orthorhombic Ta₂Rh₃ (100) surface (Fdd2, #43), film 9.4 angstroms in thickness | r²SCAN+SOC | vacuum work function: 4.74 eV
DyWB4 (Pbam), (010) surface, 11.6 Å film | GGA-PBEsol | vacuum work function: 4.28 eV
trigonal WTiSiC₃ (112̄0) surface (P3m1, #156), film 9.5 angstroms in thickness | sX-LDA (remark: doubtful: this k-mesh is coarse for a metal) | vacuum work function: 4.33 eV
tetragonal Mg₃RhCu₂ (110) surface (P4/mmm, #123), film 11.1 angstroms in thickness | HSE | vacuum work function: 4.04 eV
tetragonal YSc₄ (110) surface (I4/mmm, #139), film 4.7 angstroms in thickness | rMS-RPBEl | vacuum work function: 2.55 eV
In3Sb2 (P-3m1), (10-10) surface, 12.7 Å film | r²SCAN | vacuum work function: 4.30 eV
hexagonal BaFe₂H₆ (101̄1) surface (P6/mmm, #191), film 6.2 angstroms in thickness | HSE (remark: doubtful) | vacuum work function: 3.15 eV
Mn₃Co₂, slab model of the (001) surface, approximately 9 Å in thickness, {11-21}-oriented with respect to the parent hexagonal axes | BEEF-vdW (remark: doubtful) | vacuum work function: 4.55 eV
tetragonal Sc₃Rh₂Pt (101) surface (P4/mmm, #123), film 9.1 angstroms in thickness | HSE | vacuum work function: 3.20 eV
tetragonal BaPdCuGa₂ (110) surface (P4/nmm, #129), film 8.7 angstroms in thickness | GGA-PBEsol | vacuum work function: 3.33 eV
tetragonal Ti₆CN₂ (001) surface (P4₂/mnm, #136), film 9.1 angstroms in thickness | r²SCAN | vacuum work function: 3.03 eV
Ni4ZnAl (C2/m), (100) surface, 11.5 Å film | HISS | vacuum work function: 4.22 eV
orthorhombic Sc₃NiCu₂ (010) surface (Cmmm, #65), film 20.2 angstroms in thickness | r²SCAN+rVV10 | vacuum work function: 3.61 eV
Nb8W (I4/mmm), (110) surface, 6.9 Å film | r²SCAN | vacuum work function: 4.65 eV
IrAl3 (Cmcm), (001) surface, 4.2 Å film | GGA-PBEsol | vacuum work function: 4.36 eV
monoclinic CuIn₂Sn₂ (010) surface (C2/c, #15), film 11.5 angstroms in thickness | r²SCAN | vacuum work function: 4.02 eV
rhombohedral In₃Te (112̄0) surface (R3̄m, #166), film 8.2 angstroms in thickness | TM | vacuum work function: 3.97 eV
SnSe, Ga substituting for Sn in a sheet, 1 in 18 | BLYP | vacuum work function: 3.82 eV
cubic CoFe (110) surface (Pm3̄m, #221), film 5.9 angstroms in thickness | TM | vacuum work function: 5.00 eV
tetra-auricupride (AuCu), (101) face, film 6.6 angstroms in thickness | HSE | vacuum work function: 4.87 eV
tetragonal Y₃Ag₂In (110) surface (P4/mmm, #123), film 10.2 angstroms in thickness | r²SCAN | vacuum work function: 3.51 eV
Mo₂SSe₂Te, neutral Va_Mo (next to 2 S, 2 Se and 2 Te) in a sheet, periodic cell with 36 atoms | r²SCAN (remark: doubtful) | vacuum work function: 4.72 eV
tetragonal VWGeSi₃ (110) surface (P4mm, #99), film 6.8 angstroms in thickness | GGA-PBEsol | vacuum work function: 4.34 eV
TaCo2Ni, (100) film, about 9 Å thick, with Ir for the outermost Co | r²SCAN (remark: doubtful) | vacuum work function: 4.75 eV
tetragonal LaTiGe (100) surface (P4/nmm, #129), film 4.1 angstroms in thickness | GGA-PBEsol | vacuum work function: 2.88 eV
AsP, neutral Va_As in a sheet, periodic cell with 32 atoms | GGA-PBEsol (remark: doubtful: a missing or small moment may come from starting with too little spin, or none) | vacuum work function: 5.43 eV
SrIrIn2 (Cmcm), (001) surface, 8.0 Å film | GGA-PBEsol | vacuum work function: 3.76 eV
tetragonal Ta₂WTiC₄ (100) surface (I4̄m2, #119), film 8.8 angstroms in thickness | HSE | vacuum work function: 3.65 eV
TaW3Mo8 (Immm), (001) surface, 4.7 Å film | WC | vacuum work function: 3.58 eV
tetragonal IrRh₂Zn (100) surface (I4̄m2, #119), film 5.7 angstroms in thickness | r²SCAN | vacuum work function: 5.02 eV
tetragonal Ti₃Rh₂Pd (110) surface (P4/mmm, #123), film 6.1 angstroms in thickness | GGA-PBEsol | vacuum work function: 4.29 eV
Ca2Cu2Ga (Immm), (100) surface, 6.3 Å film | r²SCAN | vacuum work function: 2.91 eV